## Cs2UI6 (P-3m1)
HISS results
largest on-site spin moment: 1.992 μ_B

## SnPtRuTi (Imm2, orthorhombic)
MACE-MPA-0 (machine-learned potential) results
bulk modulus K: 197 GPa

## PdTa₄ (P1̄, triclinic)
r2SCAN results
theoretical band gap: 0.00 eV

## Zn₄Cd₂Mg₆Te₉S₃ (Pm, monoclinic)
r2SCAN results
remark: doubtful: it includes the strain energy of another functional's geometry
enthalpy of formation: -0.84 eV/atom